First-principles data

- SrZrSO6 [P312]: GGA-PBEsol C33 116.5 GPa, C44 39.82 GPa, Poisson's ratio (Voigt–Reuss–Hill average) 0.311, longitudinal wave speed c_L in a polycrystal 6.277 km s⁻¹, polycrystalline transverse sound velocity 3.287 km s⁻¹, Debye characteristic temperature from elastic data 466.1 K